When the (001) facet of NaIBr3 [P-1] (t_film = 16.1 Å) is calculated with PET-OMat-S (machine-learned potential), the E_surf is 0.02 J m-2.

We ran DFT (PBEsol) on the (001) facet of lithium oxide (Li2O) [P4_2/mnm] (t_film = 18.4 Å) and found that its E_surf is 1.22 J m-2.